DFT results

Formula & Symmetry & Method & Mean on site force constant (Ti) [N/m] & Mean on site force constant (N) [N/m] & Mean on site force constant (Cl) [N/m] \\
\hline
triclinic titanium azide trichloride & P-1, #2 & r2SCAN+rVV10 & 276 & 705 & 96 \\